Computed values

DFT (PBE) run on 2H delafossite copper indium oxide, under +3.6% shear between [11-20] and [0001] finished: ⟨dNN⟩ = 1.937 Å, minimum first-shell distance around In = 2.209 Å, first-shell In bond distance (max.) = 2.218 Å